CoAuTe4 (space group No. 10) was studied in r2SCAN + spin-orbit coupling, where its Co orbital magnetic moment (spin quantization axis along b) equals 0.018 Bohr magnetons and its μ_orb of Co (spins ∥ [403]) equals 0.014 Bohr magnetons.

Within r2SCAN, La3IrPt (space group No. 12) is found to have a zz component of the Ir electric-field-gradient tensor in its principal axis system of -10.0 ×10²¹ V/m², a quadrupole asymmetry parameter for iridium of 0.81, a magnitude of C_Q(Ir) of 198 MHz, a highest NQR transition frequency for Ir of 109 MHz, a zz component of the Pt electric-field-gradient tensor in its principal axis system of 12.4 ×10²¹ V/m² and a quadrupole asymmetry parameter for platinum of 0.72.